Computed values

When an atomically thin sheet of S2Sn (untwisted bilayer, S over a subsurface S site of the other layer) is calculated with PBE+D3(BJ), the E_vac − E_CBM is 5.20 eV.

We ran PBE+D3(BJ) on an atomically thin sheet of InS (parallel bilayer, S-on-In stacking) and found that its E_vac − E_CBM is 4.74 eV.